1. reaction Fe(CO)2(NO)(g) + e⁻ → Fe(CO)(NO)⁺(g) + CO(g) + 2e⁻: CCSD(T)//ωB97X-D3(BJ) (remark: not checked against measurements; some of this molecule's thresholds have a large triples correction; a ground state's spin is unsure) Eth (thermochemical, 0 K) 8.57 eV
2. gas-phase electron-impact dissociative ionization of AlCl3·py to AlCl2·py⁺ + a neutral Cl atom, with 2 electrons outgoing, py: pyridine: CCSD(T)//ωB97X-D3(BJ) (remark: not checked against measurements) Eth (thermochemical, 0 K) 10.85 eV